Within DFT (r2SCAN), an O atom (bonded to 2 In, 1 Ga and 1 Zn; to 1 In, 1 Ga and 1 Zn without the defect; 3.10 Å from the defect) at an O vacancy (charge 0; the missing O was bonded to 1 In, 1 Ga and 2 Zn; nearest metals Zn at 1.7 Å, Ga at 1.8 Å, Zn at 2.3 Å, In at 2.4 Å and Zn at 2.9 Å) in a-InGaZnO4 (cooling rate 3 K/ps) (remark: such values missed their lab check; a learned potential made the glass; the sign means little, as η is near 1) is found to have a ¹⁷O quadrupolar coupling constant C_Q of 2.94 MHz and an electric field gradient asymmetry parameter of 0.93.
The etch step (*Si)3SiH + I(g) → (*Si)3Si• + HI(g) (I• taking H) on Si(111) with a monolayer of H (one on each outermost Si atom) (1.15 nm² slab model) was studied in transition-state theory on rev-vdW-DF2//r2SCAN+rVV10 (remark: r2SCAN+rVV10 missed its lab check on barriers; semilocal DFT tends to lower or remove radicals' barriers; the products lie above the transition state; the saddle may be that of another motion), where its log₁₀ of the surface reaction rate constant k (s⁻¹) from the adsorbed state at 25 °C equals 6.4, its log₁₀ of the surface reaction rate constant k (s⁻¹) from the adsorbed state at 250 °C equals 9.8 and its log₁₀ of the surface reaction rate constant k (s⁻¹) from the adsorbed state at 600 °C equals 11.6.